PBEsol predicts that rock-salt SnAs [Fm-3m] has a magnetic moment per atom of 0.00 μ_B/atom.

r²SCAN gives Gd2Cu2Sn [Cmmm] a cell volume per atom of 21.6 Å3/atom.

r²SCAN predicts that a (110) slab of Co₃Fe₂Si [Cmmm] has an electron work function of 4.66 eV.

r²SCAN gives Ta2Se3 [P21/m] a transport spin polarization (negative if minority spins dominate) of 0.00 %, a minimum plasma frequency over all directions of 1.41 eV, a largest principal value of the plasma frequency tensor of 2.77 eV, a ρλ product of 38.7 10⁻¹⁶ Ω m², a resistivity times electron mean free path along the axis where the product is smallest of 22.6 10⁻¹⁶ Ω m² and a ρ × λ (worst-case axis) of 81.6 10⁻¹⁶ Ω m².

HSE06 with independent particles predicts that CaZrB₂O₆ [R3̄] (wavelength: 589) has an optical absorption coefficient at 589 nm (HSE06 bands) of 0 per μm, an electronic dielectric constant ε∞ (HSE06, IPA) of 3.04 and an Abbe value based on the HSE06 electronic structure of 53.9.

r²SCAN with independent particles and HSE06's gap, at long wavelengths predicts that MgAl2O4 spinel [Fd-3m] (gap: HSE06, wavelength: 589, thickness: 500) has an index of refraction n(λ → ∞) at the independent-particle level of 1.664 and a long-wavelength birefringence in the independent-particle approximation of 0.000. As measured, it has a refractive index of 1.727 (spinel, mean index).

AMSET (on HSE06's bands) predicts that CaGe₃Se₄ [Pm] has an electron drift mobility in the photodiode of 53.7 cm²/(V s) and a hole mobility in the photodiode of 201.7 cm²/(V s).

HSE06+D3 gives Si₂Se [Cmcm] an E_form of -0.20 eV per atom.